Simulation summary

With DFT-r2SCAN, we obtain for diffusion of the Ni vacancy in bulk Pnma NiSi (remark: this method missed its lab check) an E_m of 2.12 eV.
Calculations on lithium diffusing by the vacancy mechanism in Ni3Si (trinickel silicide) (Pm-3m) (substituting for Ni, as a complex with a vacant Ni site) with PBEsol on r2SCAN geometries (remark: not checked against measurements; an upper bound; activation energies built on it missed their lab check) yield a migration barrier in all three dimensions of 1.03 eV and a peak energy of the highest impurity–vacancy exchange step, measured from the most strongly bound impurity–vacancy pair of 0.48 eV.
With RPBE on r2SCAN geometries, we obtain for lithium hopping between interstitial positions in niobium nitride (Nb4N3) (I4/mmm) (remark: not checked against measurements) an E_m in the (001) plane of 1.63 eV, a migration barrier in all three dimensions of 2.07 eV and a highest saddle-point energy along the Li diffusion path relative to bulk Li of 4.94 eV.
With PBEsol on r2SCAN geometries, we obtain for Ti migration by the interstitial mechanism in Ni2Si (Pnma) (axes b < a < c) (remark: not checked against measurements; the whole cell distorts, so it may depend on the cell's size) a migration energy along [010] of 1.32 eV, a migration barrier in all three dimensions of 1.81 eV and a highest saddle-point energy along the Ti diffusion path relative to bulk Ti of 4.39 eV.
Calculations on tungsten hopping between interstitial positions in MoP (molybdenum phosphide) (P-6m2) with PBEsol on r2SCAN geometries (remark: not checked against measurements; a lower path may be missing) yield an E_m in the (001) plane of 0.49 eV, an upper bound on the barrier to 3D long-range migration, E_m of 0.77 eV, a highest saddle-point energy along the W diffusion path relative to bulk W of 8.62 eV and an E_m for the direct interstitial mechanism, solute never residing on a host site of 0.45 eV.
With DFT-r2SCAN, we obtain for antimony diffusing by the vacancy mechanism in Ta (tantalum) (Im-3m) (substituting for Ta, as a complex with a vacant Ta site) (remark: not checked against measurements) a migration barrier in all three dimensions of 1.02 eV, a peak energy of the highest impurity–vacancy exchange step, measured from the most strongly bound impurity–vacancy pair of 0.66 eV and an E_b(solute–vacancy), with E_b > 0 for attraction of 0.47 eV.
With DFT-PBEsol, we obtain for platinum hopping between interstitial positions in cubic yttrium oxide (Ia-3) (path: the lowest for long-range travel, charge +2) (remark: not checked against measurements) a migration energy of 1.42 eV.
Calculations on Cr migration by the vacancy mechanism in NbN (P-6m2) (on Nb's site, paired with a vacancy of Nb) with PBEsol on r2SCAN geometries (remark: not checked against measurements; activation energies built on it missed their lab check) yield an E_m in the (001) plane of 2.76 eV, an upper bound on the barrier to 3D long-range migration, E_m of 3.32 eV and a peak energy of the highest impurity–vacancy exchange step, measured from the most strongly bound impurity–vacancy pair of 2.00 eV.
With HSE06 on r2SCAN geometries, we obtain for molybdenum diffusing by the vacancy mechanism in TaB2 (tantalum diboride) (P6/mmm) (substituting for Ta, as a complex with a vacant Ta site) (remark: not checked against measurements; a hybrid on so coarse a k-mesh is unreliable in a metal; activation energies built on it missed their lab check) an E_m in the (001) plane of 5.75 eV.
With DFT-r2SCAN, we obtain for Ni migration by the interstitial mechanism in cubic BAs (F-43m) (path: the lowest for long-range travel, charge 0) (remark: not checked against measurements) a migration energy of 1.07 eV, a pressure derivative of the migration barrier, dE_m/dP of 1.1 Å3, a strain derivative of the migration barrier for biaxial strain in the (001) plane (tensile positive) of -15 meV/%, a smallest signed change in migration barrier per unit tensile strain over all orientations, uniaxial stress along [110] of -16 meV/% and a maximum strain derivative of the migration barrier over orientations, uniaxial stress along [110] (tensile strain positive) of 1 meV/%.
With DFT-r2SCAN, we obtain for germanium hopping between interstitial positions in ZrB2 (zirconium diboride) (P6/mmm) (remark: not checked against measurements) an E_m in the (001) plane of 4.83 eV and an upper bound on the barrier to 3D long-range migration, E_m of 5.10 eV.
Calculations on iron diffusing by the vacancy mechanism in Zr (zirconium) (P63/mmc) (substituting for Zr, as a complex with a vacant Zr site) with PBEsol on r2SCAN geometries (remark: not checked against measurements) yield an E_m in the (001) plane of 0.72 eV, an upper bound on the barrier to 3D long-range migration, E_m of 0.72 eV, a peak energy of the highest impurity–vacancy exchange step, measured from the most strongly bound impurity–vacancy pair of 0.74 eV and an E_b(solute–vacancy), with E_b > 0 for attraction of 0.06 eV.
With DFT-r2SCAN, we obtain for diffusion of the pair of substitutional Cl and a vacancy on Si sites along the (103)[010] symmetric tilt grain boundary in C11b MoSi2 (remark: not checked against measurements) a migration energy along [010] of 2.32 eV, a migration energy along [-301] of 2.93 eV, a migration barrier along the easiest direction, referenced to bulk of 0.80 eV and a migration barrier in the easiest direction minus the bulk's, plus the segregation energy of -0.64 eV.
Calculations on manganese hopping between interstitial positions in tetragonal rutile tin dioxide (path: the lowest for long-range travel along one line, charge +2) with DD-r2SCAN (remark: not checked against measurements) yield a migration energy of 0.19 eV and a pressure derivative of the migration barrier, dE_m/dP of 0.6 Å3.
Calculations on Zn migration by the vacancy mechanism in Ni2Al3 (P-3m1) (on Al's site, paired with a vacancy of Al) with PBEsol on r2SCAN geometries (remark: not checked against measurements; an upper bound; activation energies built on it missed their lab check) yield an E_m in the (001) plane of 0.63 eV, an upper bound on the barrier to 3D long-range migration, E_m of 1.00 eV and a peak energy of the highest impurity–vacancy exchange step, measured from the most strongly bound impurity–vacancy pair of 0.55 eV.
Calculations on diffusion of the interstitial H along the coincidence interface of tetragonal MoSi2(110) with Ta-terminated WC-type TaN(0001) (lattices matched 4:9 by surface cells, in-plane rotation 0.1°, TaN lattice strained to fit by 2.8% and 2.5%) with RPBE (remark: the same calculation in r2SCAN missed its lab check; an idealized interface) yield a migration energy along [-111] of 0.63 eV, a migration barrier in the plane, perpendicular to [-111] of 0.63 eV, a migration barrier along the easiest direction, referenced to bulk of 0.27 eV and a migration barrier in the easiest direction minus the bulk's, plus the segregation energy of -0.74 eV.
Calculations on diffusion of the pair of substitutional As and a vacancy on Si sites along the (103)[010] symmetric tilt grain boundary in C11b WSi2 with DFT-r2SCAN (remark: not checked against measurements) yield a migration energy along [010] of 1.76 eV, a migration energy along [-301] of 2.26 eV, a migration barrier along the easiest direction, referenced to bulk of 0.76 eV and a migration barrier in the easiest direction minus the bulk's, plus the segregation energy of -0.47 eV.
With DFT-PBEsol, we obtain for vacancy-assisted diffusion of substitutional zirconium on tantalum sites in θ-tantalum nitride (path: the lowest for long-range travel) (remark: not checked against measurements) a migration energy of 3.99 eV.
With RPBE on r2SCAN geometries, we obtain for scandium diffusing by the vacancy mechanism in TiSi2 (titanium disilicide) (Cmcm) (on the Ti site, paired with a V_Ti, axes a < c < b) (remark: not checked against measurements; an upper bound; activation energies built on it missed their lab check) a migration energy along [001] of 4.78 eV, an upper bound on E_m for in-plane migration in (010) of 5.22 eV, an upper bound on the barrier to 3D long-range migration, E_m of 6.14 eV and a peak energy of the highest impurity–vacancy exchange step, measured from the most strongly bound impurity–vacancy pair of 4.24 eV.
Calculations on potassium diffusing by the vacancy mechanism in Ti2CN (I41/amd) (ordered compound, not a random alloy, X_Ti–V_Ti pair (X = migrating atom)) with PBEsol on r2SCAN geometries (remark: not checked against measurements; activation energies built on it missed their lab check) yield a migration barrier in all three dimensions of 5.19 eV and a peak energy of the highest impurity–vacancy exchange step, measured from the most strongly bound impurity–vacancy pair of 3.41 eV.
Calculations on iridium diffusing by the vacancy mechanism in intermetallic ScAl (Pm-3m) (substituting for Sc, as a complex with a vacant Sc site) with RPBE on r2SCAN geometries (remark: not checked against measurements; activation energies built on it missed their lab check) yield a migration barrier in all three dimensions of 1.15 eV and a peak energy of the highest impurity–vacancy exchange step, measured from the most strongly bound impurity–vacancy pair of 1.15 eV.
Calculations on nickel hopping between interstitial positions in zinc blende ZnS (F-43m) (path: the lowest for long-range travel, charge 0) with DFT-HSE06 (remark: not checked against measurements) yield a migration energy of 0.72 eV, a pressure derivative of the migration barrier, dE_m/dP of 0.4 Å3, a minimum ∂E_m/∂ε_biax over orientations, (001) plane, tensile strain positive of -2 meV/%, a strain derivative of the migration barrier for biaxial strain in the (001) plane (tensile positive), maximum over orientations of -1 meV/%, a smallest signed change in migration barrier per unit tensile strain over all orientations, uniaxial stress along [110] of -19 meV/% and a maximum strain derivative of the migration barrier over orientations, uniaxial stress along [110] (tensile strain positive) of 18 meV/%.
With RPBE, we obtain for diffusion of the interstitial Cu along the Σ13 (320)[001] symmetric tilt grain boundary in rock-salt TiN (remark: not checked against measurements; a path might leave an antisite behind; may depend on the cell's width) a migration energy along [2-30] of 6.36 eV, a migration barrier along the easiest direction, referenced to bulk of 0.99 eV and a migration barrier in the easiest direction minus the bulk's, plus the segregation energy of -5.35 eV.
With RPBE, we obtain for diffusion of the pair of substitutional Cu and a vacancy on Al sites in bulk CsCl-type IrAl (remark: not checked against measurements) an E_m of 2.30 eV.
Calculations on diffusion of the pair of substitutional Cu and a vacancy on Al sites in bulk CsCl-type RhAl with DFT-r2SCAN (remark: not checked against measurements) yield an E_m of 2.49 eV.
With optB86b-vdW on r2SCAN geometries, we obtain for silver diffusing by the vacancy mechanism in tantalum aluminum carbide (Ta2AlC) (P63/mmc) (substituting for Al, as a complex with a vacant Al site) (remark: not checked against measurements; activation energies built on it missed their lab check) an E_m in the (001) plane of 0.65 eV and a peak energy of the highest impurity–vacancy exchange step, measured from the most strongly bound impurity–vacancy pair of 0.60 eV.
Calculations on indium hopping between interstitial positions in NbC (niobium carbide) (Fm-3m) with optB86b-vdW on r2SCAN geometries (remark: not checked against measurements) yield a migration barrier in all three dimensions of 3.70 eV, a highest saddle-point energy along the In diffusion path relative to bulk In of 14.50 eV, an E_int − E_min, with E_int for the true interstitial and E_min for the lowest-energy form, on a host site of 2.09 eV and an E_m for the direct interstitial mechanism, solute never residing on a host site of 1.61 eV.
Calculations on calcium diffusing by the vacancy mechanism in intermetallic Ru2Al3 (I4/mmm) (substituting for Al, as a complex with a vacant Al site) with optB86b-vdW on r2SCAN geometries (remark: not checked against measurements; an upper bound; activation energies built on it missed their lab check) yield an E_m in the (001) plane of 1.51 eV, an upper bound on the barrier to 3D long-range migration, E_m of 3.63 eV and a peak energy of the highest impurity–vacancy exchange step, measured from the most strongly bound impurity–vacancy pair of 0.31 eV.
With PBEsol on r2SCAN geometries, we obtain for tin hopping between interstitial positions in IrSi (iridium monosilicide) (Pnma) (short axis b, intermediate axis a, long axis c) (remark: not checked against measurements) a migration energy along [010] of 2.18 eV, a migration barrier in all three dimensions of 2.58 eV and a highest saddle-point energy along the Sn diffusion path relative to bulk Sn of 5.18 eV.
With DFT-r2SCAN, we obtain for diffusion of the Ru self-interstitial along the coincidence interface of RuAl(110) with N-terminated TiN(111) (matched at 13:21 surface cells, rotated by 11.3°, TiN strained by 1.7% and -1.2%) (remark: this method missed its lab check; an idealized interface; metastable, as the host can rebuild around the defect) a migration energy along [001] of 1.50 eV, a migration energy along [1-10] of 1.50 eV, a migration barrier along the easiest direction, referenced to bulk of 1.42 eV and a migration barrier in the easiest direction minus the bulk's, plus the segregation energy of 0.20 eV.
Calculations on Ir migration by the vacancy mechanism in Nb (Im-3m) (on Nb's site, paired with a vacancy of Nb) with optB86b-vdW on r2SCAN geometries (remark: not checked against measurements) yield a migration barrier in all three dimensions of 1.87 eV, a peak energy of the highest impurity–vacancy exchange step, measured from the most strongly bound impurity–vacancy pair of 1.87 eV and an E_b(solute–vacancy), with E_b > 0 for attraction of 0.24 eV.